Computed values

Formula  Symmetry  Functional  Wavenumber of the lowest-lying optical phonon at the Brillouin zone centre (negative if imaginary) [cm^-1]
InS  P63/mmc, #194  vdW-DF-cx  27.69
CuInBr4  P2/m, #10  LDA  16.19
CaLa2NbO6  P21/c, #14  MACE-MPA-0 (machine-learned potential)  60.82
trigonal Se  P3121, #152  MS2  92.29